Calculated properties

r2SCAN+rVV10 predicts that the reaction HF(g) → HF(surface, split or whole) on initially bare diamond(100), with symmetric dimers (2×1), after adsorbing 15.8 HF per nm² (1.01 nm² cell) (remark: this method missed its lab check on metals; r2SCAN+rVV10's magnetism here may be an artefact) has a mean differential reaction energy over the range from zero to this coverage of -1.86 eV and a coverage-averaged reaction energy, 11.9 nm⁻² → this coverage of -0.45 eV.
r2SCAN ΔSCF on r2SCAN+rVV10 geometries predicts that a C atom (in CH2Al; bonded to 2 H and Al) of the adsorbed product of the step O-AlMe2* → O-Al(CH2)* + CH4 (earlier: AlMe3 monomer binds at O-H and loses Me as CH4) on hydroxylated α-Al2O3(0001) slab carrying 15.3 bridging OH groups per square nanometer of surface (adsorbate coverage of 0.73 per nm²) (remark: its lab check passed, but had no case like this; the product may have lower forms) has a C 1s BE (vs. E_vac of the adsorbate-free surface, one-point calibration to experiment) of 284.62 eV.
RPBE on rescaled r2SCAN geometries gives the H-O pair, with H interstitial and O substituting off-center for Ni, in NiSi (nickel monosilicide) (No. 62) (MnP prototype, 96-site cell, d = 2.32 Å, non-overlapping host neighbour shells, H neighbours: 2 Ni + 1 Si, O neighbours: 3 Si) (remark: not checked against measurements; may include binding to the vacancy beside O) a binding energy of the complex (positive if association is favoured) of 0.319 eV.
PBEsol ΔSCF on r2SCAN geometries predicts that Ca on Hf's site next to interstitial Cu in monoclinic HfO2 (P21/c) (charge -1, atom: O with 1 Cu at 1.97 Å, 2 Hf at 2.04 to 2.10 Å and 1 Ca at 2.30 Å, 2.0 Å from the defect) (remark: such values missed their lab check) has an oxygen 1s core-electron binding energy minus its value at the same site in the defect-free lattice of -0.25 eV and a ΔEB(O 1s) relative to the perfect-crystal O site average of -0.49 eV.
rev-vdW-DF2 predicts that the surface dissociation step CH2C(O)CHC(CH2)O* + * → CH2C(O)CHC(CH)O* + H* on Al/Ru-terminated RuAl(110) has a C-H bond length in the transition state (breaking bond) of 1.61 angstrom, a transition-state imaginary-mode wavenumber with immobile slab atoms, sign dropped of 800 cm^-1, a q_Bader(ads) at the TS of -1.95 e and an E_ZPE(TS) − E_ZPE(IS) of -0.15 eV.
ωB97M-V/SMD//B3LYP-D4 with no outer waters gives the aqueous half-reaction [TiOF(H2O)4]⁺ + H⁺ + e⁻ ⇌ [TiF(OH)(H2O)4]⁺ (remark: this method missed its lab check; the method's mean absolute error on like measurements is 0.49 V) a standard reduction potential E° versus the standard hydrogen electrode of 0.15 V.
HSE06 on r2SCAN geometries predicts that GeTe (germanium telluride) (No. 160) (polar rhombohedral, shear system (01-1-1)[10-11], other five stress components relaxed) (remark: on a coarse k-mesh that may miss the band edges) has an energy gap Eg at the strain of maximum r2SCAN stress of 1.01 eV.
HSE06 ΔSCF on r2SCAN+rVV10 geometries predicts that a C atom (in a molecule with no bond to the surface; bonded to 3 H and C) of intact adsorbed SiMe3(OEt) on silicon (100) surface (2×1) whose dimers each carry one hydrogen atom and one OH group, with all the groups on the same side of the row (adsorbate coverage of 0.85 per nm²) (remark: its lab check passed, but had no case like this; the surface is metastable, as it has a lower form) has a C 1s BE (vs. E_vac of the adsorbate-free surface, one-point calibration to experiment) of 290.27 eV.
r2SCAN meta-GGA predicts that α-Ga2O3 (R-3c) with Ge at 3.12% of the Ga positions and a dopant density of 1.3 × 10²¹ /cm³ (periodic dopants in the neutral charge state, lattice vectors of the r2SCAN-relaxed undoped host, spin-orbit effects omitted) (remark: not checked against measurements) has an electron–dopant scattering potential (rms matrix element × cell volume) for states 0.70 Å⁻¹ apart and 1.31 eV from the band edge of 63 eV Å³.
DFT (PBEsol) gives Nb hopping along the Ir/TiN coincidence interface (Ir(111) ∥ TiN(111), Ti-terminated) (coincidence-site match of 16:13 surface cells, θ = 13.9°, TiN strain 0.8%, 0.8%) (remark: the same calculation in r2SCAN missed its lab check; an idealized interface; metastable, as the host can rebuild around the defect) a segregation energy, E_seg, with respect to the most stable bulk site in Ir (negative for attraction) of 0.14 eV.
binary-encounter-Bethe (BEB) theory on Hartree-Fock orbitals with an ωB97M-V threshold gives gaseous SeH(NHtBu) (name: (tert-butylamido)hydridoselenium) (remark: not checked against measurements) an electron-impact total ionization cross section (TICS) at 70 eV of 17.0 Å², an electron-impact total ionization cross section (TICS) at 100 eV of 16.5 Å², an electron-impact total ionization cross section (TICS) at 200 eV of 12.9 Å², an electron-impact total ionization cross section (TICS) at 500 eV of 7.48 Å² and an electron-impact total ionization cross section (TICS) at 1000 eV of 4.51 Å².
HSE06 hybrid DFT gives germanium at the zirconium position complexed with an oxygen vacancy in monoclinic zirconia (charge +1, spin 1/2, on the O site with 3 Zr at a mean 2.09 Å, about C1 symmetry, nucleus: O with 1 Ge at 2.09 Å and 3 Zr at 2.15 to 2.29 Å, 2.09 Å from the atom with the most spin) (remark: this charge is never the stable one) an integrated p spin density inside the atomic PAW sphere of 0.079 electrons.
RPBE//r2SCAN+rVV10 gives the etch step (*N)3Si(NH2) + HCl(g) → (*N)3SiCl + NH3(g) (HCl replacing NH2) on NH2/NH-terminated a-Si3N4 (4.3 NH2 nm⁻², 4.3 NH nm⁻²) (at the Si atom initially coordinated to four N atoms at 1.73, 1.73, 1.79 and 1.79 Å, breaking the 1.73 Å bond, 1.16 nm² supercell) (remark: not checked against measurements; its edge-sharing tetrahedra may be unusually reactive; one patch of a glass that a learned potential made; one site of one small amorphous model; the surface is metastable, as it has a lower form) an energy of the separated products relative to the separated reactants of -0.50 eV, an energy change on forming the adsorbed products from the separated reactants of -0.65 eV and an E_des of the gaseous product of 0.14 eV.
DD-RSH-CAM predicts that beryllium at the antimony position in stibnite (antimony trisulfide) (Wyckoff position 4c, coordinated by 6 S at an average distance of 2.84 Å) (remark: this method missed its lab check) has a (+/−) defect level above the top of the valence band of 0.73 eV and a (+/−) defect level below the bottom of the conduction band of 1.09 eV.
LAK on r2SCAN geometries predicts that an O atom (bonded to 2 In and 2 Zn; 2.68 Å from the defect) at interstitial H (charge +1; as a hydroxyl; nearest metals Zn at 2.4 Å, In at 2.5 Å, In at 2.6 Å, In at 2.7 Å and Zn at 2.8 Å) in amorphous indium zinc oxide with an atomic In:Zn ratio of 2:1 (remark: such values missed their lab check; a learned potential made the glass) has a ¹⁷O QCC (C_Q) of -1.61 MHz.
rev-vdW-DF2//r2SCAN+rVV10 predicts that the ligand transfer F* + B(CH3)3 → CH3* + BF(CH3)2, which hands CH3 to a top In atom (originally bonded to 6 F) on InF3(01-12) (cell area 1.17 nm²) (remark: r2SCAN+rVV10 missed its lab check on barriers; a more strongly bound state lies off this path) has an overall barrier height with desorption, max(Ej − Ei) for state j after state i of 0.58 eV.
ωB97M-V/SMD//B3LYP-D4 predicts that the aqueous oxidation of the Ge-H bond of Ge(GeH3)3-H (a cluster model of germanium) by H2O2 with NH3 (3 further explicit waters, etchant at 1 mol/L, its parts already together, one-step oxidation) (remark: this method missed its lab check; the change with temperature is unreliable; probably too high, as this functional overestimates saddles with a long O-O bond; ωB97M-V's barriers for Ge and SiGe are far above those from measured etch rates) has a free energy of activation ΔG_act (80 °C, max. rise from reactants or any prior minimum) of 157.2 kJ/mol and a log₁₀(k_TST/s⁻¹) per bond (80 °C, [preassociated etchant] = 1 M) of -10.4.
r2SCAN ΔSCF on r2SCAN+rVV10 geometries gives a C atom (in C9H21O3Ti; bonded to H, O and 2 C; C-O 1.41 Å, C-C 1.52 Å; one of 2 alike) of the adsorbed product of the step O-H* + Ti(OiPr)4 → O-Ti(OiPr)3* + iPrOH on hydroxylated wurtzite ZnO(0001), with 5.6 bridging OH per nm² (coverage 0.92 per nm²) (remark: not checked against measurements; the slab has an unscreened polarization field; the product may have lower forms) a core-level C 1s binding-energy shift (relative to C bonded to H, O and 2 C in gaseous Ti(OiPr)4) of -2.71 eV, an initial-state part of the C 1s shift (relative to C bonded to H, O and 2 C in gaseous Ti(OiPr)4) of -1.82 eV and a final-state (screening) part of the C 1s shift (relative to C bonded to H, O and 2 C in gaseous Ti(OiPr)4) of -0.89 eV.
r2SCAN meta-GGA gives an O atom (bonded to 4 In; 2.45 Å from the defect) at interstitial H (charge -1; as H on metal; nearest metals Zn at 1.7 Å, In at 1.9 Å, In at 2.3 Å, In at 3.1 Å and In at 3.4 Å) in amorphous In-Zn oxide (In:Zn = 5:1) (remark: such values missed their lab check; a learned potential made the glass; usually not the lowest form at this charge) a ¹⁷O QCC (C_Q) of 2.51 MHz and a ηQ of 0.46.
harmonic transition-state theory on RPBE//rev-vdW-DF2 predicts that the dissociation of adsorbed SiBrI3 into adsorbed SiI3 and Br on Si/Ti-terminated C54 TiSi2(131) (a < b < c setting) (remark: it probably has a faster way to split; only an estimate, as no saddle converged; a reactant or product has no intact minimum) has a common logarithm of the rate constant of the back reaction in s⁻¹ per site, at 300 °C and unit coverages of -1.9.
PBEsol on r2SCAN geometries gives Zr_i in amorphous Si3N4 (most stable site in each amorphous cell, cell-averaged) (remark: not checked against measurements; a learned potential made the glass; the guest binds to a flaw of the glass in some cells) a (2+/0) defect level above the top of the valence band of 1.19 eV.
HSE06 on r2SCAN geometries predicts that a Zn atom (neighbours O at 1.87, 1.90 and 2.05 Å; nearest metal In at 2.78 Å; 2.41 Å from the defect) at an O vacancy holding one H (charge 0; as H on metal; the missing O was bonded to 1 In, 1 Ga and 2 Zn; nearest metals In at 1.6 Å, Zn at 2.3 Å, Zn at 2.4 Å, Ga at 2.4 Å and Ga at 3.5 Å) in In-Ga-Zn oxide (amorphous, 1:1:2 metal atomic ratio) (remark: not checked against measurements; a learned potential made the glass; the isotropic part lacks core polarization; this form is never the stable one in HSE06) has an isotropic ⁶⁷Zn hyperfine coupling constant of 91.0 MHz, a principal value of A(⁶⁷Zn) with the smallest magnitude of 80.0 MHz, an intermediate-magnitude principal value of the ⁶⁷Zn hyperfine tensor of 86.0 MHz and a largest-magnitude ⁶⁷Zn A-tensor principal component of 106 MHz.
r2SCAN-D4/SMD//B3LYP-D4 gives aqueous hydrolysis, with H3PO4 assisting, of the Si-O bond joining Si(OH)3 and OSi(CH3)3 in a silylated-oxide or low-k-film cluster model (3 additional explicit H₂O, etchant at 1 mol L⁻¹, associative reaction path) (remark: this method missed its lab check; the change with temperature is unreliable) a log₁₀(k_TST/s⁻¹) per bond (80 °C, [etchant] = 1 M) of -0.3 and a log₁₀(k_TST/s⁻¹) per bond (160 °C, [etchant] = 1 M) of 0.1.
PBEsol (partly with r2SCAN force constants) + T-matrix and Boltzmann transport gives nickel in an interstitial position in beta-silicon carbide (defect charge +1, spin moment 1 μB, 1×10²⁰ defects per cm³, phonon-electron scattering not included) (remark: the same calculation in r2SCAN missed its lab check on dopants that give free carriers; the defect's scattering is probably a little low; leaves out scattering by the defect's spin or reorientation; may not be converged in the phonon mesh; sensitive to a small gap between the defect's levels) a phonon thermal conductivity at 300 K including only the defect's force-constant perturbation and not its mass of 255 W m-1 K-1.
binary-encounter-Bethe (BEB) theory on G0W0 levels//ωB97X-D3(BJ) predicts that gaseous Cr(C6H6)(CO)2 (name: (benzene)dicarbonylchromium) (remark: not checked against measurements; a ground state's spin is unsure) has a peak electron-impact total ionization cross section (TICS) of 25.2 Å² and a peak position of the electron-impact ionization cross section of 80 eV.
PW6B95-D3(BJ)//ωB97X-D3(BJ) gives the gas-phase Rh(C2H4)2(acac) + Si2H6 oxidative addition yielding Rh(C2H4)2(SiH3)2(acac) (acac: acetylacetonate) (remark: the same calculation in ωB97M-V missed its lab check on activation energies) a singlet TS enthalpy relative to isolated reactants (T = 298 K) of 43.2 kJ/mol.
HISS + transition-state theory with a kT/h prefactor predicts that O-vacancy defect near the interface between SiO2 and Si(001) (5.9 Å into the amorphous SiO2 from interface 1, total charge +1, reaction: Si-H-Si → Si-Si + H on a nearby anion) (remark: one path at one site in one model; not checked against measurements) has a log₁₀ of the forward reaction rate (s⁻¹) including zero-point energy at 125 °C of -16.4, a log₁₀ of the forward reaction rate (s⁻¹) including zero-point energy at 400 °C of -4.2, a log10(k_rev/s⁻¹) with zero-point energy correction at 125 °C of -9.7 and a log10(k_rev/s⁻¹) with zero-point energy correction at 400 °C of -0.2.
HSE06-D3(BJ)//r2SCAN+rVV10 gives a neutral Sb atom on As's site in clean β2(2×4) reconstruction of InAs(001) (surface supercell of 2.96 nm²) (remark: r2SCAN+rVV10 missed its lab check) a segregation energy from the seventh atomic layer to the top atomic layer, negative if favourable of -0.32 eV, a segregation energy from the seventh atomic layer to the third atomic layer (a fourfold site) (negative if favourable) of -0.28 eV, a segregation energy from the seventh atomic layer to the third atomic layer (a threefold site next to one anion) (negative if favourable) of -0.41 eV and an E_seg (layer 7 → layer 5), negative if favorable of -0.13 eV.
LAK on r2SCAN geometries predicts that an O atom (bonded to 4 In at 2.11 to 2.24 Å) in In-Ga-Zn oxide (amorphous, 10:1:1 metal atomic ratio) (non-defective cell, melt-quench realization 7) (remark: such values missed their lab check; a learned potential made the glass) has a ¹⁷O QCC (C_Q) of -2.20 MHz.
transition-state theory on r2SCAN+rVV10 gives the reaction H* + H* → H2(g) (recombinative desorption) at two top atoms that face each other across a trough (In-H and N-H) on otherwise clean InN(10-10) surface (surface supercell of 1.61 nm²) (remark: this method missed its lab check on barriers) a log10 k (k in s⁻¹) at 400 °C of 2.0, a log10 k (k in s⁻¹) at 550 °C of 4.0 and a log10 k (k in s⁻¹) at 700 °C of 5.4.
B3LYP-D4/C-PCM gives bond-breaking attack by aqueous H2O2, whose O–O bond stays intact, on the Sn–O bond of the Sn-silicate model cluster SnF3–OSi(OH)3 (3 additional explicit waters, etchant concentration 1 mol/L, via initial coordination of the entering group to the metal) (remark: this method missed its lab check; the metal has fewer neighbors than in many solids, so may react far more easily than its film; the metal may hold too few waters; ωB97M-V's barriers on metals are below measured ones; forms with a further bridge, which can be much lower, were left out) a free energy difference at 25 °C between the two points that fix the ωB97M-V barrier (upper minus lower) of 71.8 kJ/mol.
r2SCAN ΔSCF on r2SCAN+rVV10 geometries gives a Cl atom (bonded to Si of the surface) of the adsorbed product of the step HfCl4 → HfCl3* + Cl* on bare α-quartz SiO2(0001), closed by siloxane bridges (coverage 0.70 per nm²) (remark: not checked against measurements; the product may have lower forms) a Cl 2p3/2 core-level shift (CLS) from the line of Cl bound to Hf in gas-phase HfCl4 of -0.50 eV, an initial-state contribution to the chlorine 2p3/2 chemical shift from chlorine bonded to hafnium in HfCl4 vapour of 0.09 eV and a core-hole screening part of the Cl 2p3/2 CLS relative to Cl bonded to Hf in an isolated HfCl4 molecule of -0.59 eV.